Simulation summary

According to DFT-PBEsol, SrHSeBr (space group Cmc21) (on the lattice of BaHSeBr) has a computed smallest direct gap of 3.123 eV.
According to HSEsol+SOC, Ti2Au2AlTl (space group P-4m2) has a computed smallest direct gap of 0.819 eV, a hole mass (harmonic mean over directions) of 1.060 m_e, a shear modulus (Hill average) of 54.65 GPa, a Young's modulus (Hill average) of 144.7 GPa, an elastic constant C11 of 221.1 GPa and an elastic constant C12 of 79.38 GPa.
According to TPSSh, C6H11NSe5 (space group P1) has a computed smallest direct gap of 2.277 eV.
At the r²SCANh level, ordered Mg0.25Hg0.75Se0.5Te0.5 (space group Cmm2) shows a computed smallest direct gap of 0.684 eV.